{"formula": "Mg3TiO2N2", "sg": "Fmm2", "xc": "r²SCAN+rVV10", "formation energy from the elements [eV atom⁻¹]": -2.23}